Computed values

At the HSE06 hybrid DFT level, a neutral missing Ba atom (site 2 of 3) in monoclinic Ba6 In2 O1 (P2_1/c, monoclinic) (36-atom cell, from the pure elements) (remark: doubtful: it includes the strain energy of another functional's geometry) shows a formation energy of 0.72 eV.

According to HSE06 hybrid DFT, neutral Al on the In site in tetragonal Al1 Be1 In1 Se4 (I-4, tetragonal) (56-atom cell, from the pure elements) (remark: doubtful: it includes the strain energy of another functional's geometry) has a formation energy of -0.76 eV.

At the GGA-PBEsol level, a neutral O vacancy in Mg2ZrO4 (Fd-3m) (28-atom cell, from the pure elements) shows a formation energy of 6.53 eV.

At the HSE06 hybrid DFT level, a neutral missing Zn atom in triclinic Cs2 Sn1 Te4 Zn2 (P-1, triclinic) (27-atom cell, from the pure elements) (remark: doubtful: it includes the strain energy of another functional's geometry) shows a formation energy of 1.51 eV.